DFT results

## fluorinated β-Ga2O3 (010) surface with an F coverage of 11.6 nm⁻², ligand transfer F* + SiCl4 → Cl* + SiFCl3, which hands Cl to a top Ga atom (originally bonded to 3 F and 2 O), 1.37 nm² cell
ωB97M-V//r2SCAN+rVV10 results
remark: not checked against measurements; the ligand ends on another atom; the surface is metastable, as it has a lower form
ΔE_reaction, most strongly bound state found to noninteracting products: 0.77 eV

## α-cristobalite SiO2(101) with 4.9 Cl per nm², etch step (*O)SiCl3 + HF(g) → *OH + SiCl3F(g) (HF breaking the last Si-O back bond; once the site has reacted with 2 HCl), 1.63 nm² cell
r2SCAN+rVV10 results
E_HOMO − E_vac of the slab before reaction: -8.27 eV
lowest unoccupied level of the slab relative to the vacuum level before reaction: -1.70 eV
change in outward dipole moment per cell from the initial surface to the transition state: -0.59 e Å

## amorphous In-Ga-Zn oxide (In:Ga:Zn = 2:1:3), Zn atom (bonded to 4 O; to 5 O without the defect; 3.76 Å from the defect) at interstitial H (charge -1; as H on metal; nearest metals Zn at 1.6 Å, Zn at 1.7 Å, Zn at 2.8 Å, Zn at 2.8 Å and Ga at 3.0 Å)
HSE06 on r2SCAN geometries results
remark: such values missed their lab check; a learned potential made the glass; usually not the lowest form at this charge
⁶⁷Zn quadrupolar coupling constant C_Q: -34.6 MHz

## GaAl3P4 (space group P-43m), Ce on Al's site, an ordered alloy
DFT-r2SCAN results
cerium Bader net charge at a total defect charge of +1: 1.72 e
cerium Bader net charge at a total defect charge of 0: 1.66 e

## rutile (titanium dioxide), complex formed by an Al dopant on a Ti site and an O vacancy (Al_Ti–V_O), charge +1
DFT-r2SCAN results
remark: such values missed their lab check
initial-state chemical shift of the O 1s binding energy with respect to the defect-free host, averaged over 4 atoms located 2.0 Å from the center of the defect: -0.21 eV
ΔEB(O 1s) w.r.t. perfect bulk (initial-state approx., 1 atom, 2.9 Å from defect center): -0.06 eV
ΔEB(O 1s) w.r.t. perfect bulk (initial-state approx., 1 atom, 3.2 Å from defect center): 0.07 eV
initial-state chemical shift of the O 1s binding energy with respect to the defect-free host, averaged over 4 atoms located 3.4 Å from the center of the defect: 0.06 eV
ΔEB(O 1s) w.r.t. perfect bulk (initial-state approx., 1 atom, 3.5 Å from defect center): 0.00 eV
initial-state chemical shift of the O 1s binding energy with respect to the defect-free host, averaged over 2 atoms located 4.8 Å from the center of the defect: 0.44 eV

## rutile-structured TiO2 with Ti-site co-substitution of 3 P and 1 Li per 16-f.u. supercell, lowest arrangement found, stress-free, space group P1
r2SCAN+rVV10 results
remark: not checked against measurements; the rutile cell can't hold a distortion that may lower it
largest deviation of O from its ideal lattice site: 0.98 Å

## layered hexagonal (held flat) AlN with Be on 12.5% of the cation sites and Ge on 12.5% of the cation sites, stress-free, one quasi-random Al36Be6Ge6N48 cell
DFT-PBEsol results
remark: not checked against measurements
lattice constant a: 3.248 Å
unit-cell dimension along the c axis: 4.245 Å

## gas-phase ion-pair formation e⁻ + BMe2Ph → BMePh⁺ + CH3⁻ + e⁻
B2GP-PLYP-D3(BJ)//ωB97X-D3(BJ) results
remark: not checked against measurements
Eth (thermochemical, 0 K): 10.06 eV

## La,Cl-codoped t-ZrO2 (P42/nmc) with 3.12% La on the cation sublattice and 1.56% Cl on the anion sublattice, stress-free, one quasi-random Zr31LaO63Cl cell
r2SCAN+rVV10 results
average Bader charge per O atom: -1.34 e

## cobalt monosilicide (space group P213), self-supporting film (orientation (110), thickness 0.62 nm), 12 atomic layers, both faces Si-terminated and cut 0.58 Å above the next Co/Si layer, with 3.7 F atoms/nm² adsorbed in an ordered layer on the top face, 300 K, current along [1-10]
PBEsol on rescaled r2SCAN geometries results
remark: not checked against measurements; functionals differ widely on its moments
ballistic conductance per unit width: 3.03 G₀/nm
Sharvin conductance per unit cross section GSh/A: 0.379 ×10¹⁵ S/m²
ballistic conductance per unit area relative to bulk: 4.98
σ/σ_bulk in the constant relaxation time approximation with τ = τ_bulk: 5.49
majority-spin fraction of the ballistic conductance: 64 %
ballistic conductance ratio G/G_clean (same crystallographic direction): 0.962

## InP (F-43m) at a substitutional As doping level of 6.1×10²⁰ cm⁻³ (P-site dopant fraction x = 3.12%), periodic array of neutral dopants, at the undoped r2SCAN+rVV10 lattice, site symmetry -43m
DFT-r2SCAN results
remark: not checked against measurements
mean nearest-neighbour distance of arsenic: 2.608 Å
As off-centering distance: 0.00 Å
mean bond distance between the atom to be replaced and its first neighbours in the perfect host crystal: 2.549 Å

## aqueous cleavage of the Sn-O bond of Sn(CH3)(OH)2-OSn(OH)2CH3 (a cluster model of a tin-oxo resist) by acetic acid, 3 further explicit waters, etchant at 1 mol/L, a path on which the metal first binds the new group
PBE0-D3(BJ)/SMD//B3LYP-D4 results
remark: this method missed its lab check; rough, as its top isn't a saddle; the metal has fewer neighbors than in many solids, so may react far more easily than its film; the metal may hold too few waters; ωB97M-V's barriers on metals are below measured ones; forms with a further bridge, which can be much lower, were left out
maximum Gibbs energy rise from the reactants or any minimum to a later transition state at 25 °C: 29.4 kJ mol⁻¹
log10 of the per-bond transition state theory rate in s⁻¹ at 25 °C in 1 M etchant: 7.6